Mo1 O12 Te3 (R3̄), +1% isotropic strain within the (0001) plane / PBE / ΔE vs. the undeformed cell 1.310 meV atom⁻¹ / ⟨σ∥⟩ (tension positive) 1.940 GPa
Cl3 Fe1 Rb1 (P6₃/mmc), -1% isotropic strain within the (0001) plane / PBEsol / computed band gap Eg 0.00 eV
Cd2 Hg1 Se1 Te2 (I4̄m2) / PET-OMAD-S (machine-learned potential) (remark: without LO-TO splitting) / ω_max(Γ) 164 cm^-1
Ge1 Si1 W1 (I4mm), at 6 gigapascals / r²SCAN (remark: without LO-TO splitting) / ω_max(Γ) 389 cm^-1
BaSnO₃ (barium stannate) (Imma), -0.8% axial strain in the [001] direction / rigid-ion Morse (force field) (remark: doubtful) / ΔE vs. the undeformed cell 0.664 meV atom⁻¹ / uniaxial stress σ (positive in tension) -1.905 GPa
Mn1 Ni2 Si1 (Fm3̄m) / PBEsol / formation energy from the elements -0.40 eV atom⁻¹
Ag1 Cr2 F8 Na1 (Immm) / PBEsol / formation energy from the elements -2.32 eV atom⁻¹
Sb (antimony), 2D form / PBEsol / electron affinity 3.65 eV
hcp Cd (P63/mmc), at 8 GPa / PBEsol / density of states within about 0.2 eV of the Fermi energy 0.190 states/eV per atom / mean Fermi velocity ⟨vF⟩ 14.75 10⁵ m/s / orientationally averaged unscreened plasma frequency 8.214 eV / intraband plasma frequency ωp (E ∥ ab) 7.550 eV / c-axis Drude plasma frequency 9.403 eV / (ρλ)_avg over directions 11.70 10⁻¹⁶ Ω m²
Fe5Co2 (Fmmm), +2.4% biaxial strain in the (001) plane / PBEsol / mean atomic volume 11.3 Å³/atom
Mg1 Pb1 S1 Se1 (Pmm2) / PBE / computed band gap Eg 0.39 eV
Al3 Ga2 In3 P8 (Cm) / r²SCAN / minimum distance from Al to its nearest neighbors 2.351 Å / maximum first-shell bond length around aluminum 2.421 Å